Computed values

We ran r²SCAN ΔSCF on r²SCAN+rVV10 geometries on a C atom (in C3H7O; bonded to 3 H and C; one of 2 alike) of reacted iPrOH (split into C3H7O (on Si) and H (on O)) on dried amorphous SiO2, with strained, exposed Si and 1.4 free OH per nm² (coverage 0.69 per nm²) (remark: not checked against measurements; one small patch, and a learned potential made the glass; the surface is metastable, as it has a lower form; other products may be lower) and found that its C 1s BE shift relative to C bonded to 3 H and C in isolated gas-phase IPA, 2-atom average is -0.26 eV, its initial-state part of the C 1s shift (relative to C bonded to 3 H and C in gaseous iPrOH, a mean over 2 such atoms) is 0.54 eV and its final-state (screening) part of the C 1s shift (relative to C bonded to 3 H and C in gaseous iPrOH, a mean over 2 such atoms) is -0.80 eV.
We ran r²SCAN ΔSCF on r²SCAN+rVV10 geometries on a C atom (bonded to H, O and 2 C) of intact adsorbed AlMe2(OiPr) on clean monoclinic HfO₂(1̄11) slab (coverage 0.76 × 10¹⁴ cm⁻²) (remark: not checked against measurements) and found that its C 1s binding energy shift relative to C bonded to H, O and 2 C in gas-phase AlMe2(OiPr) is -0.06 eV, its initial-state part of the C 1s shift (relative to C bonded to H, O and 2 C in gaseous AlMe2(OiPr)) is 1.22 eV and its final-state relaxation contribution to the C 1s core-level shift, referenced to C bonded to H, O and 2 C in the free AlMe2(OiPr) molecule is -1.28 eV.